{"compound": "HfO2", "space_group": "Pca21", "system": "Lu on Hf's site, charge +1, spin 1, about C1 symmetry, nucleus: Hf with 7 O at 2.02 to 2.18 Å, 3.13 Å from the atom with the most spin", "method": "HSE", "remark": "a lower, rearranged state exists; the electron may be partly the host's own; the isotropic part lacks core polarization", "isotropic component of the ¹⁷⁷Hf hyperfine tensor [MHz]": -14.3, "¹⁷⁷Hf dipolar HFC A_dip (A∥ = A_iso + 2A_dip) [MHz]": 0.38}
{"compound": "HfZrO4", "space_group": "No. 7", "system": "Co replacing Hf (Co_Hf), polar orthorhombic phase, Hf and Zr in alternate (001) planes, charge -3, spin 1, about C1 symmetry, nucleus: Hf with 8 O at 2.03 to 2.88 Å, 4.7 Å from the atom with the most spin", "method": "DD-PBE0 on HSE06 geometries", "remark": "hardly checked against measurements for such a metal; the isotropic part lacks core polarization", "isotropic component of the ¹⁷⁷Hf hyperfine tensor [MHz]": -0.72, "¹⁷⁷Hf dipolar HFC A_dip (A∥ = A_iso + 2A_dip) [MHz]": 0.04}